{"compound": "rutile TiO2", "space_group": "P42/mnm", "system": "Al on Ti's site next to a vacancy of O, charge 0, spin 1/2, about C1 symmetry, nucleus: Ti with 6 O at 1.91 to 2.01 Å, 3.54 Å from the atom with the most spin", "method": "HSE06", "remark": "hardly checked against measurements for such a metal; much of the isotropic part may be the PAW potential's error; the orbital term is left out, and may be large", "principal value of A(⁴⁷Ti) with the smallest magnitude [MHz]": -2.97, "intermediate-magnitude principal value of the ⁴⁷Ti hyperfine tensor [MHz]": -3.26, "largest-magnitude principal value of the ⁴⁷Ti hyperfine tensor [MHz]": -4.78, "core spin-polarisation contribution to the ⁴⁷Ti Fermi contact term [MHz]": 1.38}